- AuGaSe2 in Cc, neutral Ga vacancy, 32-atom cell, from the pure elements: hybrid DFT (HSE06) (remark: doubtful: it includes the strain energy of another functional's geometry) formation energy E_f 3.85 eV
- ScZr4Se8 in R-3m, neutral Ar interstitial, 26-atom cell, from the pure elements: hybrid DFT (HSE06) (remark: doubtful: it includes the strain energy of another functional's geometry) formation energy E_f 2.69 eV
- BaNbAs in P4/nmm, neutral O interstitial, 24-atom supercell, referenced to the pure elements: DFT (PBEsol) formation energy E_f -4.01 eV
- PrRu2Ge2 in I4/mmm, neutral Ru vacancy, 25-atom supercell, referenced to the pure elements: MACE-MPA-0 (machine-learned potential) formation energy E_f 1.32 eV
- In2Ga3P4As in Cm, neutral In vacancy (next to 3 As and 1 P), 30-atom supercell, referenced to the pure elements: vdW-DF-C09 (remark: doubtful: it includes the strain energy of another functional's geometry) formation energy E_f 1.83 eV
- V2Rh9Al in P4/mmm, neutral vanadium vacancy, 48-atom supercell, referenced to the pure elements: DFT (r2SCAN) (remark: doubtful) formation energy E_f 3.73 eV
- In2PAs in P3m1, neutral In vacancy, 36-atom supercell, referenced to the pure elements: MACE-MPA-0 (machine-learned potential) formation energy E_f 1.14 eV
- MoRu4Al3 in P4/mmm, neutral Al vacancy (site 1 of 3), 32-atom cell, from the pure elements: hybrid DFT (HSE06) (remark: doubtful: it includes the strain energy of another functional's geometry) formation energy E_f 5.15 eV